- Ta3Ca2NaO10 (No. 123): optB86b-vdW (remark: doubtful: it includes the strain energy of another functional's geometry) formation energy -3.03 eV/atom